Calculated properties

- Au3TaTe4 (P-43m): r2SCAN and r2SCAN+rVV10 (remark: signs depend on the cell's orientation) clamped-ion electro-optic coefficient r<sub>41</sub> -0.89 pm/V
- chalcopyrite SnBeP<sub>2</sub>: DFT (r2SCAN) (remark: signs depend on the cell's orientation) clamped-ion electro-optic coefficient r<sub>63</sub> -1.19 pm/V, clamped-ion electro-optic coefficient r<sub>41</sub> -1.26 pm/V
- Y<sub>3</sub>Si<sub>6</sub>N<sub>11</sub> (P4bm, No. 100): DFT (r2SCAN) (remark: signs depend on the cell's orientation) clamped-ion electro-optic coefficient r<sub>13</sub> -0.60 pm/V, clamped-ion electro-optic coefficient r<sub>33</sub> 0.32 pm/V, clamped-ion electro-optic coefficient r<sub>51</sub> -0.62 pm/V
- Be<sub>2</sub>CdSe<sub>3</sub> (Fdd2, No. 43): DFT (r2SCAN) (remark: signs depend on the cell's orientation) clamped-ion electro-optic coefficient r<sub>13</sub> 1.14 pm/V, clamped-ion electro-optic coefficient r<sub>23</sub> -1.18 pm/V, clamped-ion electro-optic coefficient r<sub>42</sub> -1.22 pm/V, clamped-ion electro-optic coefficient r<sub>51</sub> 1.19 pm/V, clamped-ion electro-optic coefficient r<sub>33</sub> -0.06 pm/V
- ordered Ba<sub>0.5</sub>Ca<sub>0.5</sub>TiO<sub>3</sub> (Amm2, No. 38): DFT (r2SCAN) (remark: signs depend on the cell's orientation) clamped-ion electro-optic coefficient r<sub>42</sub> -2.24 pm/V, clamped-ion electro-optic coefficient r<sub>51</sub> -2.32 pm/V, clamped-ion electro-optic coefficient r<sub>23</sub> -1.97 pm/V, clamped-ion electro-optic coefficient r<sub>13</sub> -2.02 pm/V, clamped-ion electro-optic coefficient r<sub>33</sub> 0.20 pm/V
- Hg<sub>3</sub>Se<sub>2</sub>Cl<sub>2</sub> (I2<sub>1</sub>3, No. 199): r2SCAN and r2SCAN+rVV10 (remark: signs depend on the cell's orientation) clamped-ion electro-optic coefficient r<sub>41</sub> 0.10 pm/V
- MgSb<sub>2</sub>F<sub>12</sub> (C2, No. 5): r2SCAN and r2SCAN+rVV10 (remark: signs depend on the cell's orientation) clamped-ion electro-optic coefficient r<sub>12</sub> 0.01 pm/V, clamped-ion electro-optic coefficient r<sub>22</sub> -0.02 pm/V, clamped-ion electro-optic coefficient r<sub>41</sub> 0.00 pm/V, clamped-ion electro-optic coefficient r<sub>61</sub> 0.01 pm/V, clamped-ion electro-optic coefficient r<sub>52</sub> 0.00 pm/V, clamped-ion electro-optic coefficient r<sub>43</sub> -0.01 pm/V
- NdK<sub>2</sub>P<sub>5</sub>O<sub>15</sub> (Cc, No. 9): DFT (r2SCAN) (remark: signs depend on the cell's orientation) clamped-ion electro-optic coefficient r<sub>33</sub> 0.01 pm/V, clamped-ion electro-optic coefficient r<sub>13</sub> -0.10 pm/V, clamped-ion electro-optic coefficient r<sub>62</sub> -0.05 pm/V, clamped-ion electro-optic coefficient r<sub>23</sub> 0.01 pm/V, clamped-ion electro-optic coefficient r<sub>11</sub> -0.04 pm/V, clamped-ion electro-optic coefficient r<sub>51</sub> -0.10 pm/V
- defect chalcopyrite Al<sub>2</sub>CdTe<sub>4</sub>: r2SCAN and r2SCAN+rVV10 (remark: signs depend on the cell's orientation) clamped-ion electro-optic coefficient r<sub>41</sub> -3.22 pm/V, clamped-ion electro-optic coefficient r<sub>63</sub> -3.20 pm/V, clamped-ion electro-optic coefficient r<sub>51</sub> 0.72 pm/V, clamped-ion electro-optic coefficient r<sub>13</sub> 0.72 pm/V
- TiBa<sub>2</sub>Si<sub>2</sub>O<sub>8</sub> (P4bm, No. 100): DFT (r2SCAN) (remark: signs depend on the cell's orientation) clamped-ion electro-optic coefficient r<sub>51</sub> 1.28 pm/V, clamped-ion electro-optic coefficient r<sub>13</sub> 1.23 pm/V, clamped-ion electro-optic coefficient r<sub>33</sub> -0.50 pm/V
- AlInZnTe<sub>3</sub>Se (P1, No. 1): r2SCAN and r2SCAN+rVV10 (remark: signs depend on the cell's orientation) clamped-ion electro-optic coefficient r<sub>63</sub> 3.84 pm/V, clamped-ion electro-optic coefficient r<sub>41</sub> 3.96 pm/V, clamped-ion electro-optic coefficient r<sub>52</sub> 3.88 pm/V, clamped-ion electro-optic coefficient r<sub>23</sub> -0.81 pm/V, clamped-ion electro-optic coefficient r<sub>42</sub> -0.98 pm/V, clamped-ion electro-optic coefficient r<sub>43</sub> -0.46 pm/V
- ferroelectric NaNO<sub>2</sub>: DFT (r2SCAN) (remark: signs depend on the cell's orientation) clamped-ion electro-optic coefficient r<sub>23</sub> -2.21 pm/V, clamped-ion electro-optic coefficient r<sub>42</sub> -2.85 pm/V, clamped-ion electro-optic coefficient r<sub>33</sub> -2.28 pm/V, clamped-ion electro-optic coefficient r<sub>51</sub> -0.64 pm/V, clamped-ion electro-optic coefficient r<sub>13</sub> -0.73 pm/V